First-principles data

[TASK] substitutional nitrogen (N_O) near the interface in an amorphous SiO₂-on-InGaZnO₄ stack, both layers amorphous, 1.3 Å into the amorphous InGaZnO4 from interface 1 (remark: one site in one model; one charge is only metastable; includes a wider rearrangement of the stack; a lower state of another sort isn't counted; an unsure charge correction; its depth differs with its charge; the same calculation in HSE06 missed its lab check): ε(+6/+5) − E_VBM, a-InGaZnO₄ = -2.55 eV